Q: What does ωB97X-D3(BJ) give for the reactant-side complex (gas-phase ligand exchange, WBr5 + SiH2I2 → WBr4I + SiH2BrI) (doublet state)?
A: The entropy at 298 K and 1 bar relative to the separated reactants is -174.8 J/(mol K), the total Hirshfeld charge on the first reactant's atoms is -0.18 e and the net spin population on the first reactant's atoms is 1.00.

Q: What does DFT (r2SCAN) give for phosphorus on the oxygen site (P_O) in β-Ga2O3 [C2/m, no. 12] (O site, CN = 4 (Ga), d_avg = 2.01 Å, M = 1 μB (q = +4), 0 μB (q = +3)) (remark: it has rearranged away from the named sites; one charge is never the lowest (negative U); the same atoms are lower as another defect; an unsure charge correction; such values missed their lab check)?
A: The relaxation energy (charge +4, from the geometry of charge +3) is 1.14 eV and the relaxation energy (charge +3, from the geometry of charge +4) is 1.78 eV.

Task: estimate the DFT (r2SCAN) result for an isolated 0.68 nm thick (11-20) slab of Ru [P63/mmc, no. 194] (5-atomic-layer slab, ordered F adsorption on the top side at a coverage of 5 × 10¹⁴ atoms/cm², conduction along [0001] at 300 K) (remark: not checked against measurements; magnetic here, unlike the bulk, perhaps spuriously; functionals differ widely on its moments).
Answer: ballistic conductance per width 7.36 G₀/nm, ballistic conductance per cross-sectional area 0.843 ×10¹⁵ S/m², ratio to the bulk's ballistic conductance per area 0.501, ratio to the bulk's conductivity (at the same constant relaxation time) 0.209, share of the ballistic conductance in the majority spin channel 49 % and ratio to the clean film's ballistic conductance (along the same crystal direction) 0.759

Q: What does B2GP-PLYP-D3(BJ)//ωB97X-D3(BJ) give for the gas-phase dissociative electron attachment e⁻ + FeCpEt(CO)2 → FeEt(CO)2⁻ (rearranged) + Cp (remark: not checked against measurements; the double hybrid and the other functionals disagree)?
A: The thermochemical threshold energy at 0 K is 3.39 eV.

Q: What does r²SCAN+rVV10 give for the etch step *Al + *OH + HI(g) → *Al-I + H2O(g) (HI turning OH into H2O) on amorphous Al2O3 with an OH coverage of 7.2 nm⁻² (lateral cell area of 1.11 nm²) (remark: not checked against measurements; a better way to the gas may need less; one patch of a glass that a learned potential made; other bonds change too; the surface is metastable, as it has a lower form)?
A: The desorption energy of the gaseous product is 0.66 eV.

Q: What does r²SCAN+rVV10 give for the band of the C-C stretch of CH bonded to two C and Hf (mixed with the bend of CH bonded to two C and Hf; the 2nd highest in wavenumber of 3 such; 5 modes per cell) at the reacting site after the step Si-H* + Hf(MeCp)2Me(OMe) → Si-Hf(MeCp)2(OMe)* + CH4 on Si(100)-(2×1), with one H on each dimer atom (1.2 nm² cell) (remark: the product may have lower forms)?
A: The harmonic wavenumber (intensity-weighted mean) is 1407 cm-1 and the harmonic wavenumber with D in place of H is 1363 cm-1.

Task: estimate the r²SCAN+rVV10 on rescaled PBEsol geometries result for the step running along [0-11] that results from misorientation towards (100) on the (211) surface of W [Im-3m, no. 229] (vicinal model: unreconstructed (12 5 5), single-height steps, terrace width = 15.5 Å) (remark: run without spin, though a magnetic state lies lower; such dipoles came out smaller than the few measured ones).
Answer: step dipole moment per period (positive if it lowers the work function) 0.243 D

Task: estimate the HSE06 + transition-state theory with r²SCAN prefactors result for vacant O site in amorphous In–Ga–Zn oxide (In:Ga:Zn = 3:1:1) (independent structural model 6 with 168 atoms) (remark: a learned potential made the glass; not checked against measurements).
Answer: log10 of the defect's diffusivity in cm²/s (at 100 °C, Fermi level at the conduction band minimum, with trapping at charge 0) -22.8 and log10 of the defect's diffusivity in cm²/s (at 200 °C, Fermi level at the conduction band minimum, with trapping at charge 0) -17.9

Task: estimate the HSE06-D3(BJ) result for the band of the rock of CH3 bonded to N (mixed with the antisymmetric N-C stretch of CH3 bonded to N; the lower in wavenumber of 2 such; 12 modes per cell) at the reacting site after the step Hf(NMe2)4 → Hf(NMe2)3* + NMe2* on bare AlN(10-10) (0.9 nm² cell) (remark: the product may have lower forms).
Answer: harmonic wavenumber (intensity-weighted mean) 1141 cm-1

Q: What does r²SCAN-D4/SMD//B3LYP-D4 give for the aqueous cleavage of the Si-O bond of Si(SiH3)3-OH (a cluster model of silicon) by F⁻ (associative attack at 1 molar etchant, with 3 more water molecules included explicitly) (remark: this method missed its lab check; rough, as its top isn't a saddle)?
A: The log10 of the Eyring rate per bond in s⁻¹ (25 °C, 1 mol/L of etchant) is -1.0.

Task: estimate the rev-vdW-DF2 result for the band of the Si-O stretch of OH bonded to Si (mixed with the motion of the slab's own bonds; bend of OH bonded to Si; the higher in wavenumber of 2 such; 4 modes per cell) at the reacting site after the step Zn-O-H* + HfCl4 → Zn-O-HfCl3* + HCl (earlier: ZnMe2 binds at O-H and loses Me as CH4, then H2O replaces the grafted group's Me with OH, releasing CH4) on α-cristobalite SiO2(101) with a single-silanol density of 4.9 nm⁻² (lateral cell size 1.6 nm²) (remark: not checked against measurements; the product may have lower forms).
Answer: infrared intensity (per cell, field normal to the surface) 44 km/mol

Task: estimate the PBE0-D3(BJ)/SMD//B3LYP-D4 result for HF2⁻-induced splitting of Hf(OH)3-OHf(OH)3 (HfO2 model cluster) at its Hf–O bond under aqueous conditions (4 additional explicit waters, etchant concentration 1 mol/L, via initial coordination of the entering group to the metal) (remark: this method missed its lab check; includes the metal's uptake of water; the metal may hold too few waters; forms with a further bridge, which can be much lower, were left out).
Answer: Gibbs energy of the reactant complex relative to the separated reactants (25 °C) -91.6 kJ/mol, Gibbs energy of the first transition state relative to the separated reactants (Hf-F forms, 25 °C) -49.7 kJ/mol, Gibbs energy of the first intermediate relative to the separated reactants (with the bond whole and a new group other than water on the metal, 25 °C) -122.6 kJ/mol, Gibbs energy of the second transition state relative to the separated reactants (Hf-F forms, 25 °C) -81.9 kJ/mol, Gibbs energy of the second intermediate relative to the separated reactants (with the bond whole and a new group other than water on the metal, 25 °C) -150.3 kJ/mol and Gibbs energy of the third transition state relative to the separated reactants (Hf-O breaks, 25 °C) -95.7 kJ/mol

Q: What does ωB97M-V/SMD//B3LYP-D4 give for Si(OSiH3)(CH3)2–OSiH3 + F⁻(aq) (Si–O cleavage, low-k OSG cluster model) (associative attack at 1 molar etchant, with 3 more water molecules included explicitly) (remark: this method missed its lab check)?
A: The Gibbs energy barrier at 25 °C (largest rise from the reactants or any minimum reached first) is 82.4 kJ/mol, the log10 of the Eyring rate per bond in s⁻¹ (25 °C, 1 mol/L of etchant) is -1.6 and the log10 of the second-order Eyring rate constant per bond in L mol⁻¹ s⁻¹ (25 °C, dilute limit) is -1.6.

Q: What does DD-PBE0 on HSE06 geometries give for the vacancy–niobium complex (V_O–Nb_Zr) in monoclinic ZrO2 (charge -1, spin 1, on the O site with 4 Zr at a mean 2.21 Å, about C1 symmetry, nucleus: O with 3 Zr at 2.17 to 2.19 Å and 1 Nb at 2.24 Å, 2.24 Å from the atom with the most spin)?
A: The isotropic ¹⁷O hyperfine coupling a is 1.09 MHz, the axial ¹⁷O hyperfine coupling b (A∥ = a + 2b) is 1.89 MHz, the quadrupole coupling eQVzz/h of ¹⁷O is 0.65 MHz and the net spin on the atom (in its Voronoi cell) is 0.065 electrons.

Task: estimate the rev-vdW-DF2//r²SCAN+rVV10 result for the reaction O-H* + (O)2Hf(NEtMe)2* → (O)3Hf(NEtMe)* + HNEtMe (later ligand exchange; following O-H* + Hf(NEtMe)4 → O-Hf(NEtMe)3* + HNEtMe and then O-H* + O-Hf(NEtMe)3* → (O)2Hf(NEtMe)2* + HNEtMe; the grafted Hf is bonded to three O of the surface) on hydroxylated (-111) surface of monoclinic HfO2, bearing 2.3 terminal and 2.3 bridging OH groups per square nanometre (1.31 nm² slab cell) (remark: r2SCAN+rVV10 missed its lab check on barriers; a lower path may exist; the path ends above the lowest product, and the step's own rise may be far lower).
Answer: overall barrier (largest rise from any state to a later one, desorption included) 2.25 eV

Task: estimate the ωB97X-D3(BJ) result for the gas-phase addition pathway from WOF4 + HCOOH to W(HCOO)(OH)F4 (remark: a species has a lower isomer).
Answer: H-O distance (broken bond, in the product) 3.46 Å, H-O Mayer bond order (broken bond, in the product) 0.00, W-O distance (new bond in the product) 1.88 Å, W-O Mayer bond order (new bond in the product) 1.12, H-O distance (new bond in the product) 0.96 Å and H-O Mayer bond order (new bond in the product) 0.93

Task: estimate the DFT (r2SCAN) result for an ordered alloy with Hf on 1 of 8 Ti sites in TiN [Fm-3m] (neutral Ti7HfN8 cell of symmetry Fm-3m, in tension along [100], other stresses relaxed).
Answer: strain energy (at 13.8% tensile strain) 187.6 meV/atom, strain energy (at 15% tensile strain) 211.9 meV/atom and strain energy (at 17.5% tensile strain) 259.6 meV/atom

Task: estimate the r²SCAN on HSE06 geometries result for Ge on C's site next to N on C's site in C [Fd-3m] (charge 0, spin 1/2, about Cs symmetry, nucleus: C with 4 C at 1.53 to 1.55 Å, 2.35 Å from the atom with the most spin) (remark: in a test radical the isotropic part was over 25% off the all-electron value).
Answer: isotropic ¹³C hyperfine coupling a 24.3 MHz and axial ¹³C hyperfine coupling b (A∥ = a + 2b) 1.97 MHz

Task: estimate the detailed balance with unit sticking on optB88-vdW//rev-vdW-DF2 result for Mo(N(CH3)2)4 adsorbed on Si-terminated Mo5Si3(110) (remark: the same calculation in rev-vdW-DF2 missed its lab check on binding energies; some starts fell apart, so it may be short-lived).
Answer: log10 of the desorption rate constant in s⁻¹ (200 °C) -4.6, log10 of the desorption rate constant in s⁻¹ (300 °C) -0.1 and log10 of the desorption rate constant in s⁻¹ (400 °C) 3.1

Q: What does r²SCAN+rVV10 give for bare Mo(100) following hydrogen adsorption, 20.2 × 10¹⁴ cm⁻² H added (lateral cell area of 0.79 nm²) (remark: r2SCAN+rVV10's magnetism here may be an artefact)?
A: The number of broken back bonds in the cell is 0.

Q: What does rev-vdW-DF2 give for SiH2Cl2* → SiH2Cl* + Cl* on Si-terminated PtSi(011) (b < a < c) with 17.7 Pt nm⁻² preadsorbed (simulation cell of 1.58 nm² in the surface plane) (remark: not checked against measurements; an adsorbed state may be short-lived; it may split as it lands)?
A: The reaction energy (each species adsorbed separately) is -0.77 eV.

Task: estimate the r²SCAN+rVV10 result for the etch step (*Ge)(*GeH)2Ge• + CCl4(g) → (*Ge)(*GeH)2GeCl + CCl3(g) (the dangling bond taking Cl from CCl4) on Ge(110) surface with each topmost Ge atom bonded to one H atom (periodic slab with a lateral area of 1.36 nm²) (remark: this method missed its lab check on barriers; semilocal DFT tends to lower or remove radicals' barriers).
Answer: activation barrier (from the adsorbed state) 0.00 eV, transition-state energy (relative to the separated reactants) -0.34 eV, reverse barrier (from the adsorbed products) 0.92 eV and overall barrier (largest rise from any state to a later one, desorption included) 0.26 eV

Q: What does PBEsol on rescaled r²SCAN geometries give for S trapped at a vacancy of Ti in TiSi2 [Cmcm] (remark: not checked against measurements)?
A: The log10 of the vacancies per host atom needed to trap half of the S (100 °C) is -42.7, the log10 of the vacancies per host atom needed to trap half of the S (400 °C) is -23.8 and the log10 of the vacancies per host atom needed to trap half of the S (800 °C) is -15.1.

Task: estimate the r²SCAN+rVV10 result for the removal of one surface atom as RhI4(g) on bare Rh(100) following iodine adsorption, 10.5 × 10¹⁴ cm⁻² I added (lateral cell area of 1.15 nm²) (remark: not checked against measurements; a rebuilt layer, which a real surface needn't reach; an upper bound; r2SCAN+rVV10's magnetism here may be an artefact).
Answer: removal energy (at the easiest site found, with any ligands taken from the surface) 2.72 eV

Task: estimate the r²SCAN+rVV10//rev-vdW-DF2 result for solid scandium 2,4-pentanedionate (Sc(C5H7O2)3) (molecular crystal, space group Pbca, 8 formula units per primitive cell, hypothetical packing copied from the V analogue) (remark: the same calculation in rev-vdW-DF2 missed its lab check on differences between like compounds; melting and decomposition are ignored).
Answer: log10 of the vapor pressure in Pa (25 °C) -5.5, log10 of the vapor pressure in Pa (75 °C) -1.9, log10 of the vapor pressure in Pa (125 °C) 0.8 and log10 of the vapor pressure in Pa (175 °C) 2.9

Task: estimate the DFT (r2SCAN) result for an O atom (bonded to 3 In and 1 Ga; 3.59 Å from the defect) at interstitial H (charge +1; as a hydroxyl; nearest metals In at 2.4 Å, In at 2.6 Å, In at 2.6 Å, In at 2.8 Å and In at 2.9 Å) in amorphous In-Ga oxide (In:Ga = 3:1) (remark: such values missed their lab check; a learned potential made the glass).
Answer: quadrupole coupling C_Q of ¹⁷O 1.59 MHz and field-gradient asymmetry η 0.73

Task: estimate the HSE06 on r²SCAN geometries result for a Ga atom (bonded to 4 O; 3.74 Å from the defect) at an O vacancy (charge +2; the missing O was bonded to 2 In and 1 Zn; nearest metals Zn at 2.3 Å, In at 2.3 Å, In at 2.8 Å, In at 3.1 Å and In at 3.2 Å) in a-InGaZnO (In:Ga:Zn = 2:1:3) (remark: such values missed their lab check; a learned potential made the glass).
Answer: quadrupole coupling C_Q of ⁷¹Ga -14.0 MHz

Q: What does r²SCAN on HSE06 geometries give for manganese on the lanthanum site (Mn_La) in hexagonal La2O3 (charge +2, spin 1, about C3v symmetry, nucleus: Mn with 4 O at 1.68 to 1.73 Å, part of the defect and with the most spin) (remark: not checked against measurements)?
A: The quadrupole coupling eQVzz/h of ⁵⁵Mn is 10.2 MHz.

Q: What does DFT (r2SCAN) give for Pt interstitial in hydrogenated amorphous silicon carbonitride (a-SiCN:H, 39 at.% H) (in charge state +1, E_F = (E_VBM + E_CBM)/2, averaged over the most favourable site per cell) (remark: not checked against measurements; the glass is a bond-switching model)?
A: The solution energy (against bulk Pt) is 2.43 eV and the solution energy (against a free Pt atom) is -3.24 eV.

Task: estimate the DFT (r2SCAN) result for interstitial O near the interface of HfO2/SiO2 on Si(110) (3.5 Å into the amorphous HfO2 from interface 3, the second interface of SiO2 with HfO2, bonded to 1 Hf + 1 Si at charge 0, bonded to 2 Hf + 1 Si at charge -2, Fermi level at the VBM of Si, against O2 molecules) (remark: one site in one model; the defect moves or rebonds away from this site; not checked against measurements).
Answer: formation energy (charge 0) 0.42 eV

Task: estimate the DFT (r2SCAN) result for a single interstitial Co atom in a-ZrSiO4 (q = +2, average of the lowest-energy sites of the cells) (remark: this method missed its lab check; a learned potential made the glass).
Answer: distance from Co to its nearest atom 1.88 Å

Q: What does ωB97X-D3(BJ) give for the bimolecular oxidative-addition reaction between RhCl(PF3)(g) and HBr(g) producing RhHBrCl(PF3)(g)?
A: The reaction entropy at 298 K and 1 bar is -149.2 J/(mol K) and the zero-point contribution to the reaction enthalpy is 10.3 kJ/mol.